Simulation summary

crystal	space group	system	theory	remark	result	expt.
N occupying the oxygen site in amorphous 2:2:1 In-Ga-Zn oxide	-	at the oxygen site whose three bonds to indium measured 2.05, 2.07 and 2.14 Å before defect formation	HSE06 (relaxed in HSE06)	a learned potential made the glass; not checked against measurements, and a related check on crystals missed; one site in one model	(+/-) CTL above the VBM 1.79 eV	-
zinc-blende AlP	F-43m	tungsten substituting for aluminum	r²SCAN with HSE06 band edges	spin-orbit coupling matters here, and is left out; less sure for a partly filled d or f shell	(+/0) CTL above the VBM 1.78 eV; (+/0) CTL below the CBM 0.51 eV	-
β-Si3N4	P63/m	Mg on Si's site, in its lowest form at each charge	r2SCAN	not checked against measurements	(0/-) CTL above the VBM 0.28 eV; pressure coefficient of the energy separation from the VBM up to the (0/-1) level 1 meV/GPa; pressure coefficient of the depth of the (0/-1) charge transition level below the conduction band edge 14 meV/GPa	-
zinc-blende GaAs	F-43m	nickel at an interstitial site	G₀W₀@r²SCAN + r²SCAN relaxation energies	a lower state may be missing; spin-orbit coupling matters here, and is left out; less sure for a partly filled d or f shell; not converged with the cell's size; not checked against measurements	(+/0) CTL above the VBM 0.42 eV	-
α-quartz SiO2	P3221	iron at an interstitial site, μ_tot(q = 0) = 4 μB, μ_tot(q = -1) = 3 μB	DD-r²SCAN	-	(0/-) CTL above the VBM 8.87 eV; (0/-) CTL below the CBM 1.71 eV	-
an extra Ru atom in borosilicate glass with four B to 15 Si	-	mean over cells' lowest sites	PBEsol on r²SCAN geometries	not checked against measurements; the glass is a bond-switching model; this method may prefer other sites	(2+/+) CTL above the VBM 1.20 eV	-
cubic La2O3	Ia-3	bismuth substituting for lanthanum, 8a site, CN = 6 (O), d_avg = 2.45 Å	DD-RSH-CAM	spin-orbit coupling matters here, and is left out; r2SCAN misplaces the host's 4f levels; the host's gap may be too wide	(2+/0) CTL above the VBM 2.62 eV; (2+/0) CTL below the CBM 3.58 eV; (0/2-) CTL above the VBM 4.71 eV; (0/2-) CTL below the CBM 1.49 eV	-
cubic ZnTe	F-43m	titanium substituting for zinc	G₀W₀@r²SCAN + r²SCAN+rVV10 relaxation energies	spin-orbit coupling matters here, and is left out; less sure for a partly filled d or f shell; a charge may not be stable; not converged with the cell's size; not checked against measurements	(2+/+) CTL above the VBM 0.47 eV	-
freestanding monolayer 2H-WS2 under 2% biaxial tension with one S vacancy	-	-	r²SCAN+rVV10 with spin–orbit coupling	such values missed their lab check	(0/-) CTL above the VBM 1.50 eV; (0/-) CTL below the CBM -0.07 eV; (0/-1) transition level referenced to vacuum -4.29 eV	-
ZrO2	Pca21	Au on Zr's site	G₀W₀@r²SCAN + r²SCAN relaxation energies	spin-orbit coupling matters here, and is left out; less sure for a partly filled d or f shell; a charge may not be stable; the host's gap may be too narrow; not converged with the cell's size; not checked against measurements	(+/0) CTL above the VBM 1.25 eV; (0/-) CTL above the VBM 1.31 eV	-
diamond cubic Si	Fd-3m	Rh on Si's site	DD-RSH-CAM	less sure for a partly filled d or f shell	(+/0) CTL above the VBM 0.54 eV; (+/0) CTL below the CBM 0.54 eV	Si (Fd-3m): defect level below the conduction band 0.57 eV (for Rh, donor, substitutional), defect level below the conduction band 0.58 eV (for Rh, donor, substitutional, DLTS)
rutile TiO2	-	silver substituting for titanium, μ_tot(q = -2) = 1 μB, μ_tot(q = -3) = 0 μB	HISS	depends on the cell's size; this method missed its lab check	(2-/3-) CTL above the VBM 2.41 eV; (2-/3-) CTL below the CBM 1.74 eV	-